{"compound": "underdense amorphous InGaZnO4 of density 5.24 g/cm³", "system": "Zn atom (bonded to 4 O at 1.91 to 2.03 Å), pristine, quenched model 2", "method": "LAK on r2SCAN geometries", "remark": "such values missed their lab check; a learned potential made the glass", "⁶⁷Zn quadrupole coupling C_Q (eQV_zz/h) [MHz]": 20.2}